Simulation summary

Within rev-vdW-DF2 on r²SCAN+rVV10 geometries, one Se atom on suspended h-BN monolayer with 6 O atoms substituted at the rim of a four-atom vacancy made of one N and its three neighbours (where it lands) is found to have a total magnetic moment of 2 Bohr magnetons.